Calculations on the H-Ti pair (H$_{i}$–Ti$_{Hf}$) in monoclinic hafnium oxide (charge 0, spin 1/2, about C1 symmetry, nucleus: O with 1 Ti at 2.09 Å and 3 Hf at 2.12 to 2.22 Å, 2.09 Å from the atom with the most spin) with DD-PBE0 on HSE06 geometries yield an isotropic hyperfine parameter a for ¹⁷O of 1.41 MHz, a ¹⁷O anisotropic hfi parameter (A∥ − a)/2 of -3.56 MHz, a C$_Q$(¹⁷O) of 0.69 MHz and a N↑ − N↓ in the atom's Voronoi cell of 0.023 electrons.
With HSE06, we obtain for an oxygen divacancy (V$_{O}$–V$_{O}$) in quartz (silica) (P3$_2$21) (charge +1, spin 1/2, about C1 symmetry, nucleus: O with 2 Si at 1.61 to 1.64 Å, 3.35 Å from the atom with the most spin) (remark: this charge is never the stable one) an isotropic hyperfine parameter a for ¹⁷O of -23.8 MHz, a ¹⁷O anisotropic hfi parameter (A∥ − a)/2 of -4.48 MHz, a C$_Q$(¹⁷O) of -5.10 MHz, an EFG asymmetry parameter η of 0.32, a N↑ − N↓ in the atom's Voronoi cell of 0.028 electrons and an integrated s spin density inside the atomic PAW sphere of 0.003 electrons.
With DD-PBE0 on HSE06 geometries, we obtain for the O-H pair (O$_{i}$–H$_{i}$) in α-alumina (R$\bar{3}$c) (charge 0, spin 1/2, about C1 symmetry, nucleus: O with 4 Al at 1.83 to 2.04 Å, 3.81 Å from the atom with the most spin) (remark: this charge is never the stable one) an isotropic hyperfine parameter a for ¹⁷O of -12.2 MHz, a ¹⁷O anisotropic hfi parameter (A∥ − a)/2 of -3.88 MHz, a C$_Q$(¹⁷O) of 2.61 MHz and a N↑ − N↓ in the atom's Voronoi cell of 0.020 electrons.
With PBEsol on HSE06 geometries, we obtain for Sb on the Zr site in monoclinic zirconia (charge 0, spin 1/2, about C1 symmetry, nucleus: O with 1 Sb at 2.04 Å and 2 Zr at 2.09 to 2.17 Å, 2.04 Å from the atom with the most spin) (remark: this charge is never the stable one) an isotropic hyperfine parameter a for ¹⁷O of -55.7 MHz, a ¹⁷O anisotropic hfi parameter (A∥ − a)/2 of -13.0 MHz, a C$_Q$(¹⁷O) of -4.33 MHz and a N↑ − N↓ in the atom's Voronoi cell of 0.085 electrons.